Compound; Symmetry; Case; Method; Remark; Result; experimental value
tetragonal Co2GeS4; I-42m, #121; -; r²SCAN; -; heat of formation -0.50 eV per atom; -
NaMg4Sb3; R-3m; -; GW (G0W0 from HSE06); -; calculated direct gap Eg,dir 1.833 eV; -
orthorhombic TaB; Cmcm, #63; +1.5% uniaxial strain along [001], other dimensions held; HSE; -; calculated energy band gap 0.00 eV; unstrained TaB (Cmcm): band gap = 0 eV (a metal, no gap)
rhombohedral Ba2IrCu; R3m, #160; -; SOGGA11; -; V/N 39.8 Å^3/atom; -
B2CTe; I-42d; -; MACE-MPA-0 (machine-learned potential); without LO-TO splitting; ω_max(Γ) 659 cm⁻¹; -
tetragonal Ti2O; P4_2/mnm, #136; -; OFR2; doubtful: it includes the strain energy of another functional's geometry; heat of formation -1.88 eV per atom; -
CaZn3Se3Te; R3m; -; GGA-PBEsol; -; minimum optical phonon frequency ω_min at the Γ point (imaginary modes negative) 10.08 cm⁻¹; -
orthorhombic Mg2Pb4S5Se; Pmm2, #25; -; vdW-DF; doubtful; hole conductivity effective mass (directional harmonic mean) 0.461 m_e; -